Relaxed structures from a DFT study of the Si vacancy on Si-terminated ThSi2-type LaSi2(101)

They can include metastable forms and reference structures, such as a clean host or a free molecule. Learned potentials proposed many of the starting structures, and made any amorphous part.

A slab (La40Si87), relaxed in r2SCAN with the first 48 atoms held:
127
Lattice="8.7528 -14.378 0 8.7528 14.378 0 0 0 25" pbc="T T F"
La 8.753 -7.786 6.5
La 2.188 -0.597 6.5
La 6.565 -0.597 6.5
La 10.941 -0.597 6.5
La 15.317 -0.597 6.5
La 4.376 6.592 6.5
La 8.753 6.592 6.5
La 13.129 6.592 6.5
Si 8.753 -12.826 7.187
Si 6.565 -5.637 7.187
Si 10.941 -5.637 7.187
Si 4.376 1.552 7.187
Si 8.753 1.552 7.187
Si 13.129 1.552 7.187
Si 6.565 8.741 7.187
Si 10.941 8.741 7.187
Si 8.753 -10.602 7.898
Si 2.188 -3.413 7.898
Si 6.565 -3.413 7.898
Si 10.941 -3.413 7.898
Si 15.317 -3.413 7.898
Si 4.376 3.776 7.898
Si 8.753 3.776 7.898
Si 13.129 3.776 7.898
Si 6.565 -9.565 8.229
Si 10.941 -9.565 8.229
Si 4.376 -2.375 8.229
Si 8.753 -2.376 8.229
Si 13.129 -2.376 8.229
Si 6.565 4.814 8.229
Si 10.941 4.814 8.229
Si 8.753 12.002 8.229
Si 6.565 -7.34 8.94
Si 10.941 -7.34 8.94
Si 4.376 -0.151 8.94
Si 8.753 -0.151 8.94
Si 13.129 -0.151 8.94
Si 6.565 7.038 8.94
Si 10.941 7.038 8.94
Si 8.753 14.227 8.94
La 4.376 -5.191 9.627
La 8.753 -5.191 9.627
La 13.129 -5.191 9.627
La 2.188 1.998 9.627
La 6.565 1.998 9.627
La 10.941 1.998 9.627
La 15.317 1.998 9.627
La 8.753 9.187 9.627
La 8.751 -9.077 10.641
La 2.192 -1.876 10.639
La 6.561 -1.877 10.639
La 10.934 -1.901 10.628
La 15.324 -1.901 10.628
La 8.755 5.301 10.641
La 13.129 5.308 10.622
La 4.376 5.289 10.653
Si 8.766 -14.078 11.32
Si 6.56 -6.867 11.3
Si 10.929 -6.895 11.317
Si 4.376 0.318 11.349
Si 8.739 0.3 11.32
Si 13.129 0.281 11.283
Si 6.576 7.483 11.316
Si 10.946 7.511 11.3
Si 8.734 -11.852 12.034
Si 8.771 2.526 12.034
Si 13.129 2.511 12.002
Si 10.926 -4.676 12.056
Si 6.553 -4.649 12.069
Si 4.377 2.545 12.07
Si 6.58 9.703 12.056
Si 10.953 9.729 12.069
Si 8.74 -3.658 12.384
Si 13.13 -3.681 12.35
Si 4.376 -3.608 12.38
Si 2.177 3.523 12.436
Si 6.577 3.523 12.436
Si 10.96 3.523 12.364
Si 15.298 3.524 12.364
Si 8.766 10.721 12.383
Si 6.535 -8.62 12.983
Si 13.129 -1.481 13.001
Si 8.761 -1.429 13.048
Si 10.97 5.758 12.983
Si 8.745 12.95 13.047
Si 10.906 -8.613 13.06
Si 4.376 -1.375 13.068
Si 6.6 5.764 13.058
La 13.13 -6.48 13.616
La 11.005 0.664 13.637
La 15.253 0.664 13.637
La 4.376 -6.471 13.674
La 8.702 -6.486 13.687
La 8.803 7.892 13.687
La 2.073 0.765 13.832
La 6.679 0.765 13.832
La 8.654 -10.325 14.813
La 8.851 4.052 14.813
La 13.129 4.055 14.797
La 4.377 4.162 14.818
La 10.964 -3.244 14.897
La 15.295 -3.243 14.895
La 2.199 -3.086 14.855
La 6.553 -3.086 14.855
Si 6.547 -8.188 15.324
Si 13.129 -1.075 15.339
Si 10.959 6.19 15.324
Si 8.879 -1.001 15.376
Si 4.376 -0.859 15.398
Si 8.627 13.377 15.375
Si 10.952 -8.194 15.509
Si 6.556 6.183 15.506
Si 4.376 1.37 15.741
Si 8.482 -13.129 15.935
Si 9.024 1.249 15.935
Si 6.457 -6.005 16.09
Si 13.129 1.123 16.064
Si 11.044 8.373 16.09
Si 10.639 -5.98 16.173
Si 6.864 8.397 16.172
Si 11.062 2.256 16.309
Si 15.196 2.256 16.309
Si 13.133 -5.228 16.415
Si 4.375 -4.852 16.351
Si 8.556 -4.911 16.382
Si 8.946 9.467 16.384
Si 4.379 6.791 16.539

A slab (La40Si87), relaxed in r2SCAN with the first 48 atoms held:
127
Lattice="8.7528 -14.378 0 8.7528 14.378 0 0 0 25" pbc="T T F"
La 8.753 -7.786 6.5
La 2.188 -0.597 6.5
La 6.565 -0.597 6.5
La 10.941 -0.597 6.5
La 15.317 -0.597 6.5
La 4.376 6.592 6.5
La 8.753 6.592 6.5
La 13.129 6.592 6.5
Si 8.753 -12.826 7.187
Si 6.565 -5.637 7.187
Si 10.941 -5.637 7.187
Si 4.376 1.552 7.187
Si 8.753 1.552 7.187
Si 13.129 1.552 7.187
Si 6.565 8.741 7.187
Si 10.941 8.741 7.187
Si 8.753 -10.602 7.898
Si 2.188 -3.413 7.898
Si 6.565 -3.413 7.898
Si 10.941 -3.413 7.898
Si 15.317 -3.413 7.898
Si 4.376 3.776 7.898
Si 8.753 3.776 7.898
Si 13.129 3.776 7.898
Si 6.565 -9.565 8.229
Si 10.941 -9.565 8.229
Si 4.376 -2.375 8.229
Si 8.753 -2.376 8.229
Si 13.129 -2.376 8.229
Si 6.565 4.814 8.229
Si 10.941 4.814 8.229
Si 8.753 12.002 8.229
Si 6.565 -7.34 8.94
Si 10.941 -7.34 8.94
Si 4.376 -0.151 8.94
Si 8.753 -0.151 8.94
Si 13.129 -0.151 8.94
Si 6.565 7.038 8.94
Si 10.941 7.038 8.94
Si 8.753 14.227 8.94
La 4.376 -5.191 9.627
La 8.753 -5.191 9.627
La 13.129 -5.191 9.627
La 2.188 1.998 9.627
La 6.565 1.998 9.627
La 10.941 1.998 9.627
La 15.317 1.998 9.627
La 8.753 9.187 9.627
La 8.756 -9.078 10.636
La 6.566 -1.885 10.639
La 10.929 -1.907 10.64
La 15.316 -1.896 10.63
La 4.378 5.285 10.646
La 8.758 5.315 10.63
La 13.129 5.315 10.628
La 2.184 -1.885 10.652
Si 8.762 -14.082 11.322
Si 6.571 -6.872 11.313
Si 10.946 -6.907 11.331
Si 4.352 0.311 11.309
Si 8.776 0.296 11.302
Si 13.12 0.289 11.289
Si 6.562 7.491 11.317
Si 10.942 7.52 11.311
Si 8.732 -11.859 12.034
Si 8.788 2.532 12.011
Si 13.11 2.514 12.016
Si 6.565 -4.657 12.083
Si 10.932 -4.687 12.067
Si 4.377 2.521 12.084
Si 6.563 9.708 12.063
Si 10.949 9.732 12.091
Si 6.595 3.554 12.334
Si 8.747 -3.666 12.394
Si 13.118 -3.684 12.372
Si 4.391 -3.634 12.369
Si 2.18 3.489 12.446
Si 10.955 3.55 12.359
Si 15.296 3.533 12.357
Si 8.754 10.728 12.376
Si 10.954 -8.655 13.029
Si 6.549 -8.608 12.997
Si 13.102 -1.46 12.996
Si 6.592 5.75 13.017
Si 10.948 5.784 12.998
Si 8.732 12.952 13.038
Si 4.365 -1.402 13.066
Si 8.76 -1.438 13.067
La 6.626 0.753 13.549
La 15.25 0.677 13.641
La 4.375 -6.462 13.708
La 8.762 -6.511 13.72
La 13.136 -6.516 13.713
La 10.963 0.706 13.658
La 8.756 7.903 13.712
La 2.089 0.731 13.797
La 8.643 -10.314 14.785
La 15.285 -3.152 14.843
La 4.554 4.005 14.828
La 8.816 4.051 14.787
La 13.132 4.09 14.79
La 10.902 -3.178 14.865
La 2.214 -3.056 14.876
La 6.524 -3.081 14.914
Si 6.546 -8.165 15.343
Si 13.065 -1.034 15.333
Si 4.422 -0.692 15.305
Si 10.941 6.221 15.341
Si 11.002 -8.304 15.39
Si 6.593 6.16 15.367
Si 8.664 13.406 15.367
Si 8.69 -0.975 15.459
Si 8.502 -13.105 15.929
Si 13.121 1.164 16.05
Si 10.953 -6.072 16.091
Si 6.567 -5.968 16.087
Si 9.064 1.243 16.108
Si 6.564 8.361 16.127
Si 10.936 8.432 16.073
Si 15.201 2.283 16.302
Si 4.364 -4.855 16.36
Si 8.761 -4.929 16.385
Si 13.117 -4.931 16.366
Si 6.537 -0.308 16.448
Si 6.877 2.029 16.401
Si 11.098 2.344 16.408
Si 8.745 9.503 16.366

A slab (La40Si87), relaxed in r2SCAN with the first 48 atoms held:
127
Lattice="8.7528 -14.378 0 8.7528 14.378 0 0 0 25" pbc="T T F"
La 8.753 -7.786 6.5
La 2.188 -0.597 6.5
La 6.565 -0.597 6.5
La 10.941 -0.597 6.5
La 15.317 -0.597 6.5
La 4.376 6.592 6.5
La 8.753 6.592 6.5
La 13.129 6.592 6.5
Si 8.753 -12.826 7.187
Si 6.565 -5.637 7.187
Si 10.941 -5.637 7.187
Si 4.376 1.552 7.187
Si 8.753 1.552 7.187
Si 13.129 1.552 7.187
Si 6.565 8.741 7.187
Si 10.941 8.741 7.187
Si 8.753 -10.602 7.898
Si 2.188 -3.413 7.898
Si 6.565 -3.413 7.898
Si 10.941 -3.413 7.898
Si 15.317 -3.413 7.898
Si 4.376 3.776 7.898
Si 8.753 3.776 7.898
Si 13.129 3.776 7.898
Si 6.565 -9.565 8.229
Si 10.941 -9.565 8.229
Si 4.376 -2.375 8.229
Si 8.753 -2.376 8.229
Si 13.129 -2.376 8.229
Si 6.565 4.814 8.229
Si 10.941 4.814 8.229
Si 8.753 12.002 8.229
Si 6.565 -7.34 8.94
Si 10.941 -7.34 8.94
Si 4.376 -0.151 8.94
Si 8.753 -0.151 8.94
Si 13.129 -0.151 8.94
Si 6.565 7.038 8.94
Si 10.941 7.038 8.94
Si 8.753 14.227 8.94
La 4.376 -5.191 9.627
La 8.753 -5.191 9.627
La 13.129 -5.191 9.627
La 2.188 1.998 9.627
La 6.565 1.998 9.627
La 10.941 1.998 9.627
La 15.317 1.998 9.627
La 8.753 9.187 9.627
La 8.751 -9.086 10.639
La 2.188 -1.873 10.65
La 6.56 -1.887 10.633
La 10.941 -1.903 10.623
La 15.322 -1.887 10.633
La 4.378 5.292 10.639
La 8.757 5.314 10.628
La 13.125 5.313 10.628
Si 8.776 -14.074 11.338
Si 6.565 -6.881 11.309
Si 10.941 -6.911 11.325
Si 4.354 0.304 11.338
Si 8.763 0.293 11.292
Si 13.119 0.293 11.293
Si 6.564 7.497 11.309
Si 10.941 7.52 11.311
Si 8.774 2.521 12.026
Si 13.109 2.52 12.026
Si 8.742 -11.86 12.071
Si 6.557 -4.663 12.062
Si 10.941 -4.693 12.056
Si 4.388 2.518 12.072
Si 6.573 9.715 12.062
Si 10.941 9.738 12.088
Si 8.757 -3.684 12.364
Si 13.125 -3.684 12.364
Si 4.373 -3.624 12.376
Si 2.188 3.494 12.448
Si 6.588 3.526 12.363
Si 10.942 3.549 12.356
Si 15.294 3.526 12.364
Si 8.757 10.754 12.376
Si 6.535 -8.62 13.001
Si 10.941 -8.646 13.029
Si 8.782 -1.457 12.997
Si 13.101 -1.457 12.997
Si 6.595 5.758 13.001
Si 10.941 5.783 13.001
Si 4.358 -1.396 13.067
Si 8.772 12.982 13.068
La 4.371 -6.466 13.709
La 8.746 -6.515 13.717
La 13.136 -6.515 13.718
La 6.641 0.679 13.657
La 10.942 0.692 13.665
La 15.242 0.679 13.657
La 8.759 7.912 13.709
La 2.188 0.784 13.969
La 8.62 -10.316 14.814
La 10.941 -3.183 14.839
La 6.583 -3.14 14.841
La 15.299 -3.141 14.841
La 4.509 4.062 14.814
La 8.793 4.074 14.806
La 13.09 4.073 14.806
La 2.189 -3.08 14.882
Si 6.517 -8.176 15.344
Si 8.79 -1.029 15.331
Si 13.093 -1.03 15.332
Si 6.613 6.202 15.343
Si 10.942 6.226 15.343
Si 10.94 -8.27 15.388
Si 4.465 -0.957 15.398
Si 8.666 13.421 15.398
Si 8.433 -13.103 15.989
Si 4.7 1.275 15.988
Si 10.942 -6.056 16.102
Si 6.562 -5.994 16.122
Si 8.863 1.157 16.08
Si 13.02 1.157 16.08
Si 6.568 8.384 16.122
Si 10.941 8.421 16.097
Si 6.761 2.273 16.331
Si 15.124 2.27 16.333
Si 4.377 -4.866 16.366
Si 8.76 -4.921 16.369
Si 13.122 -4.921 16.369
Si 10.942 2.307 16.36
Si 8.753 9.512 16.365

A slab (La40Si87), relaxed in r2SCAN with the first 48 atoms held:
127
Lattice="8.7528 -14.378 0 8.7528 14.378 0 0 0 25" pbc="T T F"
La 8.753 -7.786 6.5
La 2.188 -0.597 6.5
La 6.565 -0.597 6.5
La 10.941 -0.597 6.5
La 15.317 -0.597 6.5
La 4.376 6.592 6.5
La 8.753 6.592 6.5
La 13.129 6.592 6.5
Si 8.753 -12.826 7.187
Si 6.565 -5.637 7.187
Si 10.941 -5.637 7.187
Si 4.376 1.552 7.187
Si 8.753 1.552 7.187
Si 13.129 1.552 7.187
Si 6.565 8.741 7.187
Si 10.941 8.741 7.187
Si 8.753 -10.602 7.898
Si 2.188 -3.413 7.898
Si 6.565 -3.413 7.898
Si 10.941 -3.413 7.898
Si 15.317 -3.413 7.898
Si 4.376 3.776 7.898
Si 8.753 3.776 7.898
Si 13.129 3.776 7.898
Si 6.565 -9.565 8.229
Si 10.941 -9.565 8.229
Si 4.376 -2.375 8.229
Si 8.753 -2.376 8.229
Si 13.129 -2.376 8.229
Si 6.565 4.814 8.229
Si 10.941 4.814 8.229
Si 8.753 12.002 8.229
Si 6.565 -7.34 8.94
Si 10.941 -7.34 8.94
Si 4.376 -0.151 8.94
Si 8.753 -0.151 8.94
Si 13.129 -0.151 8.94
Si 6.565 7.038 8.94
Si 10.941 7.038 8.94
Si 8.753 14.227 8.94
La 4.376 -5.191 9.627
La 8.753 -5.191 9.627
La 13.129 -5.191 9.627
La 2.188 1.998 9.627
La 6.565 1.998 9.627
La 10.941 1.998 9.627
La 15.317 1.998 9.627
La 8.753 9.187 9.627
La 8.753 -9.08 10.636
La 6.572 -1.888 10.63
La 10.926 -1.903 10.643
La 15.323 -1.894 10.633
La 4.373 5.292 10.637
La 8.754 5.313 10.626
La 13.127 5.312 10.628
La 2.19 -1.879 10.655
Si 8.777 -14.083 11.331
Si 6.565 -6.875 11.311
Si 10.937 -6.893 11.327
Si 4.365 0.312 11.324
Si 8.748 0.294 11.303
Si 13.116 0.287 11.289
Si 6.559 7.491 11.319
Si 10.94 7.515 11.305
Si 8.737 -11.867 12.049
Si 4.372 2.532 12.047
Si 8.779 2.531 12.001
Si 13.118 2.508 12.018
Si 6.557 -4.654 12.071
Si 10.918 -4.672 12.08
Si 6.557 9.708 12.061
Si 10.94 9.729 12.075
Si 13.111 -3.686 12.376
Si 4.373 -3.634 12.384
Si 8.731 -3.648 12.396
Si 2.169 3.492 12.435
Si 6.584 3.544 12.37
Si 10.956 3.536 12.355
Si 15.299 3.524 12.358
Si 8.747 10.733 12.375
Si 6.542 -8.618 12.997
Si 10.927 -8.643 13.014
Si 13.11 -1.464 12.998
Si 6.584 5.758 13.009
Si 10.955 5.771 12.988
Si 4.398 -1.4 13.051
Si 8.736 -1.416 13.079
Si 8.762 12.96 13.051
La 15.256 0.669 13.649
La 4.371 -6.475 13.705
La 8.741 -6.505 13.71
La 13.119 -6.506 13.713
La 10.955 0.687 13.659
La 6.636 0.784 13.658
La 8.754 7.892 13.705
La 2.17 0.752 13.908
La 4.408 4.068 14.746
La 8.635 -10.319 14.795
La 15.29 -3.159 14.838
La 2.16 -3.117 14.847
La 8.859 4.068 14.773
La 13.125 4.07 14.804
La 6.556 -3.127 14.91
La 10.867 -3.144 14.89
Si 6.538 -8.18 15.343
Si 13.077 -1.042 15.334
Si 10.956 6.215 15.329
Si 10.926 -8.259 15.374
Si 4.349 -0.961 15.427
Si 6.58 6.136 15.37
Si 8.672 13.401 15.379
Si 8.588 -0.898 15.524
Si 8.514 -13.11 15.936
Si 8.975 1.345 16.026
Si 6.548 -5.993 16.097
Si 10.932 -6.039 16.089
Si 13.14 1.152 16.063
Si 4.818 1.253 16.052
Si 6.55 8.347 16.105
Si 10.927 8.403 16.096
Si 11.076 2.276 16.309
Si 15.217 2.27 16.308
Si 4.348 -4.876 16.373
Si 8.744 -4.929 16.377
Si 13.109 -4.92 16.369
Si 8.731 9.48 16.367
Si 6.37 -0.441 16.611

A slab (La40Si87), relaxed in r2SCAN with the first 48 atoms held:
127
Lattice="8.7528 -14.378 0 8.7528 14.378 0 0 0 25" pbc="T T F"
La 8.753 -7.786 6.5
La 2.188 -0.597 6.5
La 6.565 -0.597 6.5
La 10.941 -0.597 6.5
La 15.317 -0.597 6.5
La 4.376 6.592 6.5
La 8.753 6.592 6.5
La 13.129 6.592 6.5
Si 8.753 -12.826 7.187
Si 6.565 -5.637 7.187
Si 10.941 -5.637 7.187
Si 4.376 1.552 7.187
Si 8.753 1.552 7.187
Si 13.129 1.552 7.187
Si 6.565 8.741 7.187
Si 10.941 8.741 7.187
Si 8.753 -10.602 7.898
Si 2.188 -3.413 7.898
Si 6.565 -3.413 7.898
Si 10.941 -3.413 7.898
Si 15.317 -3.413 7.898
Si 4.376 3.776 7.898
Si 8.753 3.776 7.898
Si 13.129 3.776 7.898
Si 6.565 -9.565 8.229
Si 10.941 -9.565 8.229
Si 4.376 -2.375 8.229
Si 8.753 -2.376 8.229
Si 13.129 -2.376 8.229
Si 6.565 4.814 8.229
Si 10.941 4.814 8.229
Si 8.753 12.002 8.229
Si 6.565 -7.34 8.94
Si 10.941 -7.34 8.94
Si 4.376 -0.151 8.94
Si 8.753 -0.151 8.94
Si 13.129 -0.151 8.94
Si 6.565 7.038 8.94
Si 10.941 7.038 8.94
Si 8.753 14.227 8.94
La 4.376 -5.191 9.627
La 8.753 -5.191 9.627
La 13.129 -5.191 9.627
La 2.188 1.998 9.627
La 6.565 1.998 9.627
La 10.941 1.998 9.627
La 15.317 1.998 9.627
La 8.753 9.187 9.627
La 8.752 -9.075 10.632
La 2.188 -1.891 10.634
La 6.568 -1.887 10.637
La 10.941 -1.884 10.633
La 15.314 -1.887 10.637
La 4.377 5.303 10.632
La 8.751 5.308 10.636
La 13.132 5.308 10.635
Si 8.75 -14.08 11.312
Si 6.572 -6.881 11.311
Si 10.941 -6.902 11.323
Si 4.379 0.298 11.312
Si 8.755 0.305 11.315
Si 13.127 0.305 11.315
Si 6.557 7.497 11.311
Si 10.941 7.5 11.312
Si 8.76 -11.853 12.054
Si 6.587 -4.671 12.072
Si 10.941 -4.677 12.058
Si 4.369 2.525 12.054
Si 8.748 2.528 12.056
Si 13.134 2.528 12.056
Si 6.542 9.707 12.072
Si 10.941 9.716 12.069
Si 2.188 3.525 12.323
Si 4.387 -3.661 12.375
Si 8.763 -3.652 12.378
Si 13.119 -3.652 12.378
Si 6.556 3.54 12.358
Si 10.941 3.538 12.369
Si 15.325 3.54 12.358
Si 8.742 10.717 12.375
Si 6.566 -8.616 13.012
Si 4.377 -1.434 13.026
Si 8.751 -1.423 13.027
Si 13.131 -1.423 13.027
Si 6.563 5.762 13.012
Si 10.941 5.764 13.015
Si 8.752 12.944 13.026
Si 10.941 -8.656 13.06
La 4.383 -6.49 13.716
La 8.778 -6.489 13.709
La 13.104 -6.489 13.709
La 2.188 0.701 13.693
La 6.567 0.705 13.706
La 10.941 0.702 13.718
La 15.315 0.705 13.706
La 8.746 7.888 13.716
La 8.751 -10.298 14.787
La 2.188 -3.112 14.848
La 10.941 -3.08 14.844
La 4.378 4.08 14.787
La 8.742 4.088 14.828
La 13.14 4.088 14.828
La 6.568 -3.115 14.863
La 15.314 -3.115 14.863
Si 6.609 -8.164 15.358
Si 4.377 -0.965 15.368
Si 8.744 -0.965 15.369
Si 13.139 -0.965 15.369
Si 6.52 6.214 15.358
Si 10.941 6.205 15.356
Si 8.752 13.413 15.368
Si 10.941 -5.995 15.988
Si 8.759 -13.12 16.052
Si 6.578 -5.969 16.1
Si 8.749 1.235 16.099
Si 13.133 1.235 16.099
Si 4.37 1.258 16.053
Si 6.551 8.409 16.099
Si 10.941 8.401 16.1
Si 4.384 -4.874 16.345
Si 8.819 -4.865 16.345
Si 13.063 -4.865 16.344
Si 10.941 2.336 16.35
Si 2.188 2.388 16.287
Si 6.551 2.357 16.32
Si 15.331 2.358 16.32
Si 8.745 9.504 16.345

A slab (La40Si87), relaxed in r2SCAN with the first 48 atoms held:
127
Lattice="8.7528 -14.378 0 8.7528 14.378 0 0 0 25" pbc="T T F"
La 8.753 -7.786 6.5
La 2.188 -0.597 6.5
La 6.565 -0.597 6.5
La 10.941 -0.597 6.5
La 15.317 -0.597 6.5
La 4.376 6.592 6.5
La 8.753 6.592 6.5
La 13.129 6.592 6.5
Si 8.753 -12.826 7.187
Si 6.565 -5.637 7.187
Si 10.941 -5.637 7.187
Si 4.376 1.552 7.187
Si 8.753 1.552 7.187
Si 13.129 1.552 7.187
Si 6.565 8.741 7.187
Si 10.941 8.741 7.187
Si 8.753 -10.602 7.898
Si 2.188 -3.413 7.898
Si 6.565 -3.413 7.898
Si 10.941 -3.413 7.898
Si 15.317 -3.413 7.898
Si 4.376 3.776 7.898
Si 8.753 3.776 7.898
Si 13.129 3.776 7.898
Si 6.565 -9.565 8.229
Si 10.941 -9.565 8.229
Si 4.376 -2.375 8.229
Si 8.753 -2.376 8.229
Si 13.129 -2.376 8.229
Si 6.565 4.814 8.229
Si 10.941 4.814 8.229
Si 8.753 12.002 8.229
Si 6.565 -7.34 8.94
Si 10.941 -7.34 8.94
Si 4.376 -0.151 8.94
Si 8.753 -0.151 8.94
Si 13.129 -0.151 8.94
Si 6.565 7.038 8.94
Si 10.941 7.038 8.94
Si 8.753 14.227 8.94
La 4.376 -5.191 9.627
La 8.753 -5.191 9.627
La 13.129 -5.191 9.627
La 2.188 1.998 9.627
La 6.565 1.998 9.627
La 10.941 1.998 9.627
La 15.317 1.998 9.627
La 8.753 9.187 9.627
La 8.72 -9.066 10.603
La 2.201 -1.886 10.637
La 10.934 -1.885 10.632
La 15.319 -1.915 10.622
La 13.15 5.319 10.622
La 6.568 -1.844 10.669
La 4.373 5.285 10.659
La 8.765 5.292 10.666
Si 8.737 -14.107 11.288
Si 10.928 -6.881 11.285
Si 6.576 -6.837 11.309
Si 13.142 0.278 11.291
Si 6.557 7.482 11.288
Si 10.952 7.509 11.31
Si 4.388 0.343 11.354
Si 8.742 0.318 11.351
Si 8.702 -11.872 11.994
Si 10.926 -4.668 12.049
Si 13.17 2.505 12.014
Si 6.59 -4.617 12.089
Si 8.788 2.527 12.11
Si 6.555 9.669 12.065
Si 10.963 9.722 12.072
Si 4.325 2.546 12.166
Si 10.857 -10.869 12.33
Si 11.02 3.54 12.344
Si 15.312 3.562 12.336
Si 13.128 -3.692 12.359
Si 4.394 -3.581 12.385
Si 8.762 -3.603 12.395
Si 8.748 10.671 12.373
Si 6.564 3.496 12.547
Si 10.825 -8.629 12.941
Si 6.56 -8.582 12.981
Si 13.169 -1.473 12.996
Si 6.647 5.748 13.02
Si 11.043 5.785 12.995
Si 8.723 12.9 12.995
Si 8.741 -1.369 13.088
Si 4.416 -1.345 13.089
La 13.087 -6.524 13.633
La 15.312 0.677 13.637
La 8.773 -6.459 13.697
La 4.425 -6.418 13.7
La 2.072 0.698 13.673
La 11.052 0.663 13.674
La 8.79 7.854 13.738
La 6.591 0.911 14.192
La 8.614 -10.345 14.734
La 2.198 -3.112 14.834
La 13.221 4.069 14.799
La 15.319 -3.262 14.858
La 10.987 -3.174 14.863
La 6.58 -3.038 14.896
La 9.24 4.013 14.913
La 3.633 4.261 15.033
Si 6.412 3.754 15.065
Si 6.613 -8.129 15.326
Si 13.202 -1.08 15.332
Si 6.238 6.111 15.319
Si 8.681 13.303 15.33
Si 8.873 -0.969 15.428
Si 4.285 -0.868 15.426
Si 11.11 6.278 15.353
Si 10.972 -6.132 16.006
Si 3.933 1.363 16.03
Si 8.567 -13.265 16.062
Si 6.613 -5.933 16.096
Si 13.3 1.101 16.079
Si 9.198 1.223 16.079
Si 11.009 8.446 16.128
Si 13.108 -5.023 16.341
Si 6.619 8.232 16.285
Si 8.84 -4.908 16.373
Si 4.437 -4.813 16.36
Si 1.824 2.244 16.4
Si 11.259 2.2 16.399
Si 15.308 2.293 16.365
Si 8.786 9.431 16.396

A slab (La40Si87), relaxed in r2SCAN with the first 48 atoms held:
127
Lattice="8.7528 -14.378 0 8.7528 14.378 0 0 0 25" pbc="T T F"
La 8.753 -7.786 6.5
La 2.188 -0.597 6.5
La 6.565 -0.597 6.5
La 10.941 -0.597 6.5
La 15.317 -0.597 6.5
La 4.376 6.592 6.5
La 8.753 6.592 6.5
La 13.129 6.592 6.5
Si 8.753 -12.826 7.187
Si 6.565 -5.637 7.187
Si 10.941 -5.637 7.187
Si 4.376 1.552 7.187
Si 8.753 1.552 7.187
Si 13.129 1.552 7.187
Si 6.565 8.741 7.187
Si 10.941 8.741 7.187
Si 8.753 -10.602 7.898
Si 2.188 -3.413 7.898
Si 6.565 -3.413 7.898
Si 10.941 -3.413 7.898
Si 15.317 -3.413 7.898
Si 4.376 3.776 7.898
Si 8.753 3.776 7.898
Si 13.129 3.776 7.898
Si 6.565 -9.565 8.229
Si 10.941 -9.565 8.229
Si 4.376 -2.375 8.229
Si 8.753 -2.376 8.229
Si 13.129 -2.376 8.229
Si 6.565 4.814 8.229
Si 10.941 4.814 8.229
Si 8.753 12.002 8.229
Si 6.565 -7.34 8.94
Si 10.941 -7.34 8.94
Si 4.376 -0.151 8.94
Si 8.753 -0.151 8.94
Si 13.129 -0.151 8.94
Si 6.565 7.038 8.94
Si 10.941 7.038 8.94
Si 8.753 14.227 8.94
La 4.376 -5.191 9.627
La 8.753 -5.191 9.627
La 13.129 -5.191 9.627
La 2.188 1.998 9.627
La 6.565 1.998 9.627
La 10.941 1.998 9.627
La 15.317 1.998 9.627
La 8.753 9.187 9.627
La 8.735 -9.06 10.612
La 2.199 -1.885 10.637
La 10.932 -1.883 10.637
La 15.316 -1.912 10.623
La 4.364 5.294 10.641
La 8.763 5.298 10.639
La 13.142 5.323 10.622
La 6.57 -1.856 10.663
Si 8.734 -14.093 11.288
Si 10.94 -6.89 11.31
Si 6.574 -6.839 11.308
Si 4.4 0.318 11.344
Si 8.735 0.314 11.348
Si 13.141 0.291 11.292
Si 6.561 7.45 11.341
Si 10.943 7.509 11.308
Si 8.725 -11.856 12.004
Si 13.162 2.523 12.013
Si 10.932 -4.669 12.059
Si 6.587 -4.627 12.098
Si 4.358 2.526 12.117
Si 8.755 2.524 12.099
Si 6.546 9.667 12.064
Si 10.956 9.725 12.069
Si 2.147 3.519 12.302
Si 6.552 3.53 12.341
Si 10.985 3.536 12.349
Si 15.32 3.564 12.334
Si 13.125 -3.685 12.372
Si 4.393 -3.596 12.39
Si 8.76 -3.598 12.395
Si 8.742 10.686 12.373
Si 6.561 -8.58 12.985
Si 10.885 -8.639 12.996
Si 13.16 -1.454 12.999
Si 10.987 5.773 12.991
Si 8.729 12.916 12.999
Si 4.429 -1.357 13.087
Si 8.71 -1.359 13.092
Si 6.554 5.72 13.099
La 2.101 0.698 13.643
La 15.315 0.695 13.646
La 8.774 -6.457 13.703
La 13.092 -6.508 13.698
La 4.399 -6.443 13.703
La 11.027 0.685 13.668
La 8.766 7.867 13.713
La 6.579 0.966 14.156
La 8.676 -10.294 14.729
La 2.187 -3.11 14.842
La 10.958 -3.099 14.847
La 4.074 4.129 14.831
La 8.958 4.063 14.827
La 13.188 4.096 14.784
La 15.319 -3.197 14.858
La 6.572 -3.038 14.902
Si 6.606 -8.128 15.332
Si 13.185 -1.019 15.334
Si 11.016 6.232 15.335
Si 8.708 13.362 15.336
Si 4.295 -0.888 15.42
Si 8.831 -0.923 15.429
Si 6.546 6.074 15.502
Si 8.634 -13.184 16.033
Si 10.939 -6.027 15.984
Si 4.004 1.349 15.989
Si 6.588 -5.932 16.084
Si 13.275 1.168 16.075
Si 9.15 1.282 16.055
Si 6.548 8.326 16.142
Si 10.967 8.413 16.101
Si 13.065 -4.924 16.345
Si 4.403 -4.84 16.35
Si 1.932 2.349 16.309
Si 15.328 2.348 16.324
Si 8.817 -4.86 16.359
Si 11.203 2.286 16.36
Si 8.751 9.445 16.359
Si 6.498 3.996 16.509
